r²SCAN predicts that Pd6CuSb (P4/mmm, no. 123) has a reflectance (450 nm) of 59 %, a reflectance (550 nm) of 62 %, a reflectance (633 nm) of 64 % and a reflectance (650 nm) of 64 %.

r²SCAN gives YFeBN (P4/nmm) a reflectance (450 nm) of 41 %, a reflectance (550 nm) of 38 %, a reflectance (633 nm) of 39 % and a reflectance (650 nm) of 40 %.

r²SCAN gives ZrAgInGa (Pmmm, no. 47) a reflectance (450 nm) of 54 %, a reflectance (550 nm) of 54 %, a reflectance (633 nm) of 50 % and a reflectance (650 nm) of 50 %.

r²SCAN predicts that YScPdAu (F-43m) has a reflectance (450 nm) of 24 %, a reflectance (550 nm) of 50 %, a reflectance (633 nm) of 57 % and a reflectance (650 nm) of 58 %.

r²SCAN gives Rh2PtZn (I-4m2, no. 119) a reflectance (450 nm) of 69 %, a reflectance (550 nm) of 64 %, a reflectance (633 nm) of 66 % and a reflectance (650 nm) of 66 %.

r²SCAN gives Sc3Cu3Ge2Si (P-62m) a reflectance (450 nm) of 45 %, a reflectance (550 nm) of 48 %, a reflectance (633 nm) of 48 % and a reflectance (650 nm) of 49 %.

r2SCAN+rVV10 predicts that Ba4SbP (P4/mmm) has a reflectance (450 nm) of 32 %, a reflectance (550 nm) of 26 %, a reflectance (633 nm) of 24 % and a reflectance (650 nm) of 24 %.

r²SCAN predicts that V3C (Pmmn, no. 59) has a reflectance (450 nm) of 55 %, a reflectance (550 nm) of 58 %, a reflectance (633 nm) of 57 % and a reflectance (650 nm) of 58 %.